Simulation summary

orthorhombic YNiAl₄ in No. 63 was studied in r2SCAN, where its volume equals 17.1 A^3/atom. rhombohedral Co₄Ni₃ in No. 146 was studied in r2SCAN+rVV10, where its magnetization M equals 1.34 μB/atom.